## YAl3N4 (Cm)
r²SCAN + SOC results
valence-band spin splitting: 13 meV
spin-orbit-induced spin splitting in the conduction band: 0.00 meV